Simulation summary

| compound | space group | system | functional | remark | result |
|---|---|---|---|---|---|
| a-InGaZnO (In:Ga:Zn = 1:1:2) | - | O atom (bonded to 3 Zn at 1.83 to 1.91 Å), melt-quench model no. 7, without defects | HSE06 on r²SCAN geometries | such values missed their lab check; a learned potential made the glass | C_Q (e²qQ/h) of ¹⁷O 4.19 MHz |
| HCOOH* → CHOH* + O* on Ru(0001) precovered with 1.3 cod nm⁻² | - | 1.59 nm² cell, cod: 1,5-cyclooctadiene | rev-vdW-DF2 | this method missed its lab check on clean surfaces' barriers; any barrier to entering the layer is left out | ETS relative to the gas-phase reactant -0.12 eV |
| hydroxyl-covered (0001) face of alpha-Al2O3 with 15.3 bridged OH groups/nm² | - | band of the symmetric C-H stretch of CH3 bonded to Si (2 modes per cell) at the reacting site after the step O-H* + O-SiMe2(NMe2)* → (O)2SiMe2* + HNMe2 (earlier: SiMe2(NMe2)2 binds at O-H and loses NMe2 as HNMe2), simulation cell of 1.4 nm² | DFT-PBEsol | not checked against measurements; the product may have lower forms | IR intensity per cell from the dynamic dipole normal to the surface 14 km/mol |
| free-standing fluorite (Fm-3m) CeO2(111) slab with 6 cation layers | - | clean surface, 1×2 supercell | r²SCAN+rVV10 | not checked against measurements | avg. cation Bader charge, cation layer no. 1 from surface, avg. of both faces 2.37 e; avg. cation Bader charge, cation layer no. 2 from surface, avg. of both faces 2.39 e; avg. cation Bader charge, cation layer no. 3 from surface, avg. of both faces 2.39 e |
| monoclinic HfO2 | - | tungsten-for-hafnium substitution neighboring a zirconium-for-hafnium substitution (WHf–ZrHf), charge 0, spin 1, about C1 symmetry, nucleus: Zr with 7 O at 2.04 to 2.27 Å, part of the defect, 3.91 Å from the atom with the most spin | r²SCAN on HSE06 geometries | hardly checked against measurements for such a metal; the isotropic part is numerically unsure by about 3 MHz; the isotropic part lacks core polarization; in a test radical the isotropic part was over 25% off the all-electron value | ⁹¹Zr isotropic hyperfine coupling constant 1.13 MHz |
| Mg-doped m-Hf0.5Zr0.5O2 (space group P21/c), 3.12 cat.% Mg, with 1.56% compensating and 1.56% uncompensated vacancies on the O sites | - | zero pressure, one Zr16Hf15MgO62 SQS | r²SCAN+rVV10 | - | angle between the a and c axes of the monoclinic cell (β) 99.2 °; volume/cation 34.56 Å^3 |
| a-InGaZnO (In:Ga:Zn = 10:1:1) | - | O atom (neighbours Zn at 1.92 Å (which has 5 O), In at 2.08 Å (5 O), In at 2.33 Å (6 O), In at 2.34 Å (3 O); 3.54 Å from the defect) at an O vacancy with one H 2.1 Å away (charge -1; as H on metal; the missing O was bonded to 3 In and 1 Zn; the metals nearest to the vacant site are In at 1.6 Å, In at 1.8 Å, Zn at 2.4 Å, In at 2.8 Å and In at 3.5 Å) | r²SCAN ΔSCF | not checked against measurements; a learned potential made the glass; it may ionize in a larger cell; metals trap two of the electrons, and in HSE06 such forms are almost never as stable as charge +1; without the cell's charged background, about 0.2 eV higher per unit of positive charge | O 1s BE shift vs. mean O BE of the defect-free film -0.39 eV |
| Ir(111) with no preadsorbed species | - | band of the rock of CH3 bonded to Al and Ir (the lower in wavenumber of 2 such; one mode per cell) at the reacting site before the step Cl* + AlMe2* → AlMe2Cl (earlier: AlMe2Cl monomer dissociates at its bond to Cl), simulation cell of 1.0 nm² | r²SCAN+rVV10 | such values missed their lab check in r2SCAN+rVV10 | harmonic vibrational frequency 702 cm⁻¹; harmonic wavenumber ν̃ of the deuterated analogue (D instead of H) 528 cm⁻¹ |
| InP | - | phosphorus-on-indium antisite defect (PIn), charge +1, Td symmetry, local vibrational mode: the 2nd highest of 4, mostly of atoms other than the defect's P, 3-fold degenerate, in a phonon gap | DFT-r2SCAN | its lab check passed, but had no case like this; the structure changed as it relaxed; the cell may be too small | harmonic frequency 275 cm⁻¹; harmonic vibrational frequency (64-site supercell, single k-point) 277 cm⁻¹ |
| Al4AsSb3 | #215 | carbon interstitial (C(i)), ordered alloy | r²SCAN+rVV10 | - | carbon Bader net charge at a total defect charge of +1 -1.83 e; carbon Bader net charge at a total defect charge of 0 -2.00 e; carbon Bader net charge at a total defect charge of -1 -2.34 e; carbon Bader net charge at a total defect charge of -2 -2.39 e |
| otherwise clean GaP(001)-2×4 with mixed dimers | - | reaction AsH2C(CH3)3(g) + Cl* → AsHC(CH3)3* + HCl(g) (exchange with a surface group; the molecule's H atom bonds to the surface group's Cl atom, and the rest of the molecule stays on the surface) at a surface Ga atom, a neighbouring P bears H, 2.36 nm² cell | r²SCAN+rVV10 | - | ΔE_ZPE for the forward barrier from the adsorbed state -0.10 eV; ZPE correction to the TS energy (relative to separated reactants) -0.09 eV; ΔE_ZPE for reactant adsorption before reaction 0.01 eV; zero-point vibrational energy (ZPVE) correction to the energy of reaction, from separated reactants to separated products -0.06 eV |
| a-InGaZnO (In:Ga:Zn = 1:2:1) | - | Zn atom (neighbours O at 1.98, 2.01, 2.10 and 2.38 Å; H at 1.78 Å; nearest metal Ga at 3.11 Å; 1.78 Å from the defect) at an O vacancy with one H 2.3 Å away (charge -1; as H on metal; the missing O was bonded to 1 In, 2 Ga and 1 Zn; the metals nearest to the vacant site are Ga at 1.6 Å, In at 1.7 Å, Ga at 2.5 Å, Zn at 2.6 Å and In at 3.7 Å) | HSE06 on r²SCAN geometries | such values missed their lab check; a learned potential made the glass; metals trap two of the electrons, and in HSE06 such forms are almost never as stable as charge +1 | ⁶⁷Zn NQCC (C_Q) -10.7 MHz; quadrupolar asymmetry parameter ηQ 0.73 |
| CNb | #225 | lanthanum diffusion by exchange with a vacancy, replacing niobium, with a niobium-site vacancy as its partner | RPBE on r²SCAN geometries | the same calculation in r2SCAN missed its lab check; the ideal crystal is unstable in this method; may not be converged with the cell's size; an upper bound | Q at fixed vacancy concentration 3.53 eV |
| Mo(110) with no preadsorbed species | - | band of the N-C stretch of CH3 bonded to N (one mode per cell) at the reacting site after the step NMe2* → NMe* + CH3* (earlier: NMe2 is adsorbed alone), simulation cell of 1.1 nm² | DFT-PBEsol | the product may have lower forms | average length of the bonds undergoing the stretching vibration 1.458 Å |
| NW2 | #141 | iron interstitial (Fe(i)) | PBEsol on r²SCAN geometries | not checked against measurements; the host's order may not be its lowest; a lower, disordered structure isn't counted | dissolution energy of Fe, referenced to bulk Fe 3.69 eV |
| amorphous GaZnO_x (Ga/Zn = 2/1) | - | O atom (bonded to 2 Ga and 1 Zn; 3.38 Å from the defect) at interstitial H (charge -1; as a hydroxyl; nearest metals Ga at 2.5 Å, Ga at 2.5 Å, Ga at 2.6 Å, Ga at 3.0 Å and Ga at 3.1 Å) | HSE06 on r²SCAN geometries | such values missed their lab check; a learned potential made the glass; metals trap two of the electrons; includes a lasting rearrangement of the glass | C_Q (e²qQ/h) of ¹⁷O 5.04 MHz |
| reaction SiH3Cl* → SiH3* + Cl* on Ni/Si-terminated NiSi(111) precovered with 6.9 Cl per nm² | - | A = 1.16 nm² | RPBE//rev-vdW-DF2 | the surface itself rearranges; the layer rearranges into a higher form than its reference, and a lower one may exist; DFT didn't follow the whole path | ETS relative to the gas-phase reactant 2.46 eV |
| NbSi2 | P6222 | free-standing 0.59 nm diameter [2-1-10] nanowire, 9 atoms per repeat, as Nb3Si6 | RPBE on rescaled r²SCAN geometries | partly reconstructed from the ideal cut; functionals differ widely on its moments | g(EF), electronic density of states per atom at the Fermi level 0.869 states/(eV atom) |
| aqueous Si-N bond rupture in the Si(OSiH3)3-NHSiH3 cluster model of Si oxynitride with H2PO4⁻ as the etching species | - | 1 M etchant, 3 more waters treated explicitly, associative channel | B3LYP-D4/C-PCM | this method missed its lab check; ωB97M-V's Si-N barriers are far below those from measured etch rates | free energy difference at 25 °C between the two points that fix the ωB97M-V barrier (upper minus lower) 62.6 kJ mol⁻¹ |
| amorphous InZnO_x (In/Zn = 1/5) | - | O atom (bonded to 4 Zn; 2.97 Å from the defect) at an O vacancy holding one H (charge +1; as H on metal; the missing O was bonded to 4 Zn; nearest metals Zn at 1.9 Å, Zn at 2.0 Å, Zn at 2.1 Å, Zn at 3.1 Å and Zn at 3.1 Å) | DFT-r2SCAN | such values missed their lab check; a learned potential made the glass; the sign means little, as η is near 1 | C_Q (e²qQ/h) of ¹⁷O 2.33 MHz; quadrupolar asymmetry parameter ηQ 0.98 |
| amorphous GaZnO_x (Ga/Zn = 1/1) | - | Zn atom (bonded to 6 O at 2.00 to 2.27 Å), melt-quench model no. 4, without defects | HSE06 on r²SCAN geometries | such values missed their lab check; a learned potential made the glass | ⁶⁷Zn NQCC (C_Q) 15.9 MHz |
| parallel bilayer of GaSe-type InS on ZrSe2 sliding from AbC AbbA to AbC BccB stacking | - | stacking listed bottom to top, anions in uppercase, layers strained to a common in-plane lattice constant | optB86b-vdW | not checked against measurements | lattice parameter 3.814 Å; change in the electrostatic potential discontinuity, top-side minus bottom-side vacuum -32.4 mV; switchable vertical polarization in 2D (half the absolute difference in areal dipole density between the two states) 0.143 pC/m |
| otherwise H-passivated Ge(001)-2×1 surface | - | reaction GeCl3* + H* → GeCl2* + HCl(g) (elimination from an adsorbed fragment; the group's Cl leaves with the other site's H) at neighbouring atoms of two dimers in one row (Ge-GeCl3 and Ge-H), surface supercell of 2.56 nm² | RPBE//r²SCAN+rVV10 | not checked against measurements; the path's product lies well above the lowest | reaction energy to the separated products 1.66 eV; energy change of reaction up to the adsorbed products 1.84 eV; desorption energy of the volatile product -0.18 eV |
| rearranged form of amorphous Si3N4 with F and NH, after adsorbing 3.4 HF per nm² | - | removal of one surface atom as SiF4(g), cell area 1.16 nm² | rev-vdW-DF2//r²SCAN+rVV10 | not checked against measurements; a rebuilt layer, which a real surface needn't reach; an upper bound; one patch of a glass that a learned potential made | E_rem, lowest value among the sites found, any ligands sourced from the surface 3.43 eV |
| amorphous InGaO_x (In/Ga = 1/5) | - | O atom (bonded to 2 Ga; 3.16 Å from the defect) at interstitial H (charge +1; as a hydroxyl; nearest metals Ga at 2.4 Å, Ga at 2.5 Å, Ga at 2.6 Å, Ga at 2.8 Å and Ga at 3.1 Å) | DFT-r2SCAN | not checked against measurements; a learned potential made the glass; includes a lasting rearrangement of the glass; without the cell's charged background, about 0.2 eV higher per unit of positive charge; with the core hole its sign may differ | initial-state chemical shift of the O 1s binding energy from its mean in the defect-free film -0.99 eV; initial-state chemical shift of the O 1s XPS binding energy from the same atom's defect-free value 0.06 eV |
| Si3N4 on the polar faces of GaN | - | N atom (bonded to 2 Si at 1.73 to 1.75 Å and 1 Ga at 1.94 Å; 0.0 Å from the defect's centre; 1.2 Å into the amorphous Si3N4 from the interface at the Ga face (0001) of GaN) at an N dangling bond (backed by two Si and one Ga) (charge -1; 1.2 Å into the amorphous Si3N4 from the interface at the Ga face (0001) of GaN) in a stack | DFT-HSE06 | one small model of the interface | IAO partial charge on N in the ground state -1.05 e |
| the gas-phase protolysis PtCl2(CO)2 + CH3C(O)OH → Pt(CH3C(O)O)Cl(CO)2 + HCl | - | - | CCSD(T)//ωB97X-D3(BJ) | the same calculation in ωB97M-V missed its lab check on activation energies; its basis overbinds saddles with such heavy atoms, so the barrier is probably too low | enthalpy of the singlet transition state for step 2 of 2 relative to the separated reactants at 298 K 18.8 kJ mol⁻¹ |
| atomic F on the Si/Ti-terminated Ti5Si3(0001) surface | - | 2.1 F atoms/nm², most stable site | rev-vdW-DF2 | not fully relaxed | vertical offset of F above the highest atoms of the clean substrate 0.96 Å; shortest d(F–Ti) 2.11 Å; AIM atomic charge q_F -0.79 e |
| IrCl(CO)* → IrCl* + CO* on I-precovered (4.9 nm⁻²) Al/Ir-terminated IrAl(110) | - | A = 1.02 nm² | harmonic transition-state theory on optB88-vdW//rev-vdW-DF2 | the same calculation in rev-vdW-DF2 missed its lab check on clean surfaces' barriers | lg(k_fwd/s⁻¹) at 200 °C -4.3; lg(k_fwd/s⁻¹) at 300 °C -1.2; lg(k_fwd/s⁻¹) at 400 °C 0.9; lg(k_rev/s⁻¹) at 300 °C, site-normalised, unit coverages -3.8 |
| the aqueous cleavage of the Si-O bond of Si(CH3)2(OH)-OSi(OH)3 (a cluster model of a low-k organosilicate) by F⁻ | - | 3 further explicit waters, etchant at 1 mol/L, associative path | ωB97M-V/SMD//B3LYP-D4 | this method missed its lab check; no saddle was found, so a constrained structure stands in for it | relative electronic energy of TS1 (Si–F bond forming, separated reactants = 0) -31.4 kJ mol⁻¹ |
| the reaction CHNH* → HCN* + H* on Al-terminated NiAl(100) | - | - | r²SCAN+rVV10//rev-vdW-DF2 | the same calculation in rev-vdW-DF2 missed its lab check | transition-state energy relative to the adsorbed reactant 2.25 eV |
| hydroxylated monoclinic ZrO2(-111) surface (4.5 bridging OH/nm²) | - | C atom (bonded to 3 H and C) of intact adsorbed Pt(MeCp)Me3, at a coverage of 0.75/nm² | HSE06 ΔSCF on r²SCAN+rVV10 geometries | its lab check passed, but had no case like this | C 1s core-level binding energy (CLBE, from the surface's pre-adsorption vacuum level, aligned to one measured peak) 289.98 eV |